{"compound": "Ag3VS4", "space_group": "Pmn21", "method": "r2SCAN", "bulk modulus [GPa]": 58}
{"compound": "NbMn₆Ge₆", "space_group": "P6/mmm", "method": "r2SCAN", "bulk modulus [GPa]": 149}
{"compound": "ZrPt6Cu", "space_group": "P4/mmm", "method": "r2SCAN", "bulk modulus [GPa]": 240}
{"compound": "SrAg₄P₂", "space_group": "R3̄m", "method": "r2SCAN", "bulk modulus [GPa]": 72}